crystal	space group	theory	result
HgGeSe	P21/m	r2SCAN+rVV10, with independent particles	film k at 193 nm 1.88; n (film, λ = 193 nm) 0.93
La1 Ni2 Sn2	I4/mmm	r2SCAN, with independent particles	film k at 193 nm 2.31; n (film, λ = 193 nm) 1.52; thickness for OD 3 at 193 nm 47 nm
AgFeV2O7	P-1	r2SCAN+U with the gap of HSE06, with independent particles	film k at 193 nm 1.24; n (film, λ = 193 nm) 2.08
Sr2MgGe3	Pnma	r2SCAN, with independent particles	film k at 193 nm 1.84; n (film, λ = 193 nm) 1.06
Th4OsBi3	P2/c	r2SCAN+rVV10, with independent particles	film k at 193 nm 2.54; n (film, λ = 193 nm) 1.21
In4 Se1 Te3	P2/c	r2SCAN+rVV10, with independent particles	film k at 193 nm 1.62; n (film, λ = 193 nm) 1.04
OsSe2	Pa-3	r2SCAN, with independent particles	film k at 193 nm 2.02; n (film, λ = 193 nm) 2.10
Fe2Co2Al7	C2/m	r2SCAN, with independent particles	film k at 193 nm 2.73; n (film, λ = 193 nm) 1.37
Al1 Tb2	Pnma	r2SCAN, with independent particles	film k at 193 nm 1.79; n (film, λ = 193 nm) 1.19; thickness for OD 3 at 193 nm 62 nm
N5 Tm4 Zr1	I4/m	r2SCAN, with independent particles	film k at 193 nm 1.21; n (film, λ = 193 nm) 2.33; thickness for OD 3 at 193 nm 86 nm
Hf3 P1 Se3	I4132	r2SCAN+rVV10 with the gap of HSE06, with independent particles	film k at 193 nm 1.91; n (film, λ = 193 nm) 2.31
In3 N2 Y9	P-3m1	r2SCAN, with independent particles	film k at 193 nm 1.84; n (film, λ = 193 nm) 1.08
Hg8 Pu1	I4/mmm	r2SCAN, with independent particles	film k at 193 nm 1.08; n (film, λ = 193 nm) 0.81; thickness for OD 3 at 193 nm 105 nm
C2 Lu1 Mo1	Pnma	r2SCAN, with independent particles	film k at 193 nm 1.90; n (film, λ = 193 nm) 2.02; thickness for OD 3 at 193 nm 56 nm
O6 Ta1 V3	R3	r2SCAN+U with the gap of HSE06, with independent particles	film k at 193 nm 0.81; n (film, λ = 193 nm) 2.48
Fe8 Ni1	I4/mmm	r2SCAN, with independent particles	film k at 193 nm 1.63; n (film, λ = 193 nm) 0.88; thickness for OD 3 at 193 nm 70 nm
Ni7 Ti1	P4/mmm	r2SCAN, with independent particles	film k at 193 nm 1.92; n (film, λ = 193 nm) 1.00
Ir1 Ti5	Cmmm	r2SCAN, with independent particles	film k at 193 nm 2.19; n (film, λ = 193 nm) 1.17
K1 O6 S1 V1	P21/c	r2SCAN+U with the gap of HSE06, with independent particles	film k at 193 nm 0.60; n (film, λ = 193 nm) 1.99
B2 RuAl	Pm-3m	r2SCAN, with independent particles	film k at 193 nm 0.81; n (film, λ = 193 nm) 2.30; thickness for OD 3 at 193 nm 129 nm
pyrite-type SiP2	Pa-3	r2SCAN, with independent particles	film k at 193 nm 3.41; n (film, λ = 193 nm) 1.45
Cr6 Ta7	R-3m	r2SCAN, with independent particles	film k at 193 nm 2.64; n (film, λ = 193 nm) 1.61
C15 ZrZn2	-	r2SCAN, with independent particles	film k at 193 nm 2.93; n (film, λ = 193 nm) 1.37; thickness for OD 3 at 193 nm 37 nm
thortveitite (Sc2Si2O7)	C2/m	r2SCAN with the gap of HSE06, with independent particles	film k at 193 nm 0.00; n (film, λ = 193 nm) 2.11